Calculated properties

DFT-LDA run on MgCdZn2O4 [R3m], +3% biaxial strain in the (11-20) plane finished: reciprocal of the direction-averaged inverse hole effective mass = 0.438 m0, E(ε) − E(0) = 14.64 meV per atom, ⟨σ_∥⟩ (tension positive) = 6.458 GPa
r²SCAN run on NaHgSe [#12], -1% strain applied along the [001] axis finished: reciprocal of the direction-averaged inverse hole effective mass = 0.500 m0
SCAN run on KCNS [#57], +3% strain applied along the [100] axis (remark: doubtful) finished: reciprocal of the direction-averaged inverse hole effective mass = 1.563 m0
GGA-PBEsol run on ordered Hf0.5Zr0.5O2 [#7] finished: reciprocal of the direction-averaged inverse hole effective mass = 1.811 m0